First-principles data

Formula  Space group  Case  Theory  Perpendicular strain ε_⊥ along the (001) normal [%]
Co2Ni3Ag  P4/mmm  -1.5% biaxial strain in the (001) plane  r²SCAN  1.926